DFT results

With r2SCAN+rVV10, we obtain for Fe₆AlInC₂ [Fm3̄m] a density of states within about 0.4 eV of the Fermi level of 0.710 states/eV per atom, a spin polarisation near the Fermi level of -52.10 % and a largest spin moment on one atom of 2.059 μB.

Calculations on AlW₂Mo₃ [Pm] with PBEsol yield a density of states within about 0.4 eV of the Fermi level of 0.550 states/eV per atom and an energy of mixing from WMo and AlMo in the P2/m structure of -8.906 meV/atom.

With TPSS, we obtain for NaCl-type hafnium(IV) carbide a density of states within about 0.4 eV of the Fermi level of 0.140 states/eV per atom.

Calculations on a neutral Ag-site vacancy in L12-ordered Cu₃Ag (supercell of 32 atoms) with r2SCAN yield a density of states within about 0.4 eV of the Fermi level of 0.294 states/eV per atom.